Computed values

transition-state theory on rev-vdW-DF2//r2SCAN+rVV10 run on (2×1) Si(100) with Cl on every dimer atom, one each, etch step (*Ge)2SiCl2 + HCl(g) → (*Ge)SiCl3 + *GeH (HCl breaking the Si-Ge back bond; once the site has reacted with 1 Cl2; Ge in place of two of the site's Si neighbours), 1.18 nm² cell (remark: r2SCAN+rVV10 missed its lab check on barriers; a lower path may exist; includes the strain of a crowded layer) finished: lg(r/s⁻¹) per free surface site at 25 °C, starting from the gas at a pressure of 1 Torr = -23.8, lg(r/s⁻¹) per free surface site at 250 °C, starting from the gas at a pressure of 1 Torr = -12.5, lg(r/s⁻¹) per free surface site at 600 °C, starting from the gas at a pressure of 1 Torr = -6.4, log10(k/s⁻¹) from the adsorbed state at 25 °C = -17.3
transition-state theory on ωB97M-V//r2SCAN+rVV10 with a CCSD(T) cluster correction run on α-cristobalite SiO2(101) with 4.9 single silanols per nm², reaction O-H* + SiH2I2 → O-SiH2I* + HI (first ligand exchange), 1.63 nm² cell (remark: r2SCAN+rVV10 missed its lab check on barriers) finished: log rate (base 10, s⁻¹ per free site) with the gas at 1 Torr as the initial state, at 100 °C = -4.9, log rate (base 10, s⁻¹ per free site) with the gas at 1 Torr as the initial state, at 200 °C = -3.9, log rate (base 10, s⁻¹ per free site) with the gas at 1 Torr as the initial state, at 300 °C = -3.3, log rate (base 10, s⁻¹ per free site) with the gas at 1 Torr as the initial state, at 400 °C = -2.8, log10(k/s⁻¹) from the adsorbed state at 100 °C = 0.7, log10(k/s⁻¹) from the adsorbed state at 200 °C = 3.0